DFT results

According to DFT-r2SCAN, LaB2C2 (I4/mcm) has a wavelength of the dip in R(λ) of 530 nm and a dip reflectance of 25 %.
At the r2SCAN+rVV10 level, In15SnBi4 (P4/mmm) shows a wavelength of the dip in R(λ) of 610 nm and a dip reflectance of 79 %.
At the DFT-r2SCAN level, PrRhGe (Pnma) shows a wavelength of the dip in R(λ) of 630 nm and a dip reflectance of 43 %.
According to DFT-r2SCAN, HfTa4Nb (P-3m1) has a wavelength of the dip in R(λ) of 520 nm and a dip reflectance of 33 %.
At the DFT-r2SCAN level, TiNiZnIn (F-43m) shows a wavelength of the dip in R(λ) of 610 nm and a dip reflectance of 41 %.
According to DFT-r2SCAN, NbRhPdPt (I-4m2) has a wavelength of the dip in R(λ) of 660 nm and a dip reflectance of 53 %.
At the DFT-r2SCAN level, BiPt3O6 (Cmmm) shows a wavelength of the dip in R(λ) of 510 nm and a dip reflectance of 28 %.
According to DFT-r2SCAN, ZrRh2Cu (Fm-3m) has a wavelength of the dip in R(λ) of 620 nm and a dip reflectance of 47 %.